DFT results

compound, symmetry, system, method, remark, result
Ru2Co5, -, "slab cut parallel to the (0001) plane, approximately 14 Å thick, {111} in cubic notation, with copper replacing the outermost ruthenium", MS1, -, computed band-gap energy 0.00 eV
Ba2ScO4 (001), I4/mmm, 13.2 Å thick, PBEsol, -, γ_surf 0.51 J/m²
MnV2S6, C2/m, "2D slab, 2-layer-thick film", r²SCAN+D3(BJ), doubtful, workfunction 5.62 eV
NbNi2Al5, I4/mmm, -, PBEsol, without LO-TO splitting, highest phonon wavenumber at q = 0 (without LO–TO splitting) 373 cm^-1
Ba2YO3F, P4/nmm, "(100) surface, 8.7 Å film", TM, doubtful: it includes the strain energy of another functional's geometry, γ_surf 0.73 J/m²
Cu4Ge, I4/m, -, r2SCAN, -, cell volume per atom 12.2 A^3/atom
SrCaAg2, Pmma, "neutral Sr vacancy, 32-atom cell", PBEsol, -, N(E) within ~0.4 eV of E_F 0.550 states/eV per atom
CaMgTi2O6, Pmn21, -, HSE06, doubtful: the cell and its end members may not have kept one structure, mixing enthalpy with respect to Pnma CaTiO3 and Pnma MgTiO3 24.90 meV per atom